{"compound": "4H-SiC (P63mc) doped with 7.6×10²⁰ cm⁻³ P (1.56% of the C sublattice)", "system": "periodic array of neutral dopants, site beside 4 Si (hexagonal), at the undoped r2SCAN lattice, site symmetry 3m", "method": "DFT-r2SCAN", "remark": "not checked against measurements; another form is close in energy, and other methods may prefer it", "mean nearest-neighbor distance of P [Å]": 2.146, "shortest nearest-neighbor distance of P [Å]": 2.143, "longest nearest-neighbor distance of P [Å]": 2.155, "displacement of P from the lattice site [Å]": 0.00, "mean nearest-neighbor distance of the replaced atom in the undoped host [Å]": 1.886, "mean linear lattice strain if the cell were freed [%]": 0.313}
{"compound": "P-doped Ge (Fd-3m, 8.1×10²⁰ cm⁻³, 1.85 at.% substitutional P)", "system": "ordered doping, neutral -43m-symmetry centers, lattice parameters constrained to those of the undoped r2SCAN crystal", "method": "DFT-r2SCAN", "remark": "not checked against measurements", "mean nearest-neighbor distance of P [Å]": 2.435, "displacement of P from the lattice site [Å]": 0.00, "mean nearest-neighbor distance of the replaced atom in the undoped host [Å]": 2.458}
{"compound": "phosphorus-doped 2H-WSe2 (P63/mmc) at a doping level of 5.0×10²⁰ atoms/cm³ (1.56% Se-site substitution)", "system": "bulk layered crystal, periodic array of neutral dopants, at the undoped r2SCAN+rVV10 lattice, site symmetry 3m", "method": "r2SCAN+rVV10", "remark": "not checked against measurements", "mean nearest-neighbor distance of P [Å]": 2.422, "displacement of P from the lattice site [Å]": 0.13, "mean nearest-neighbor distance of the replaced atom in the undoped host [Å]": 2.533}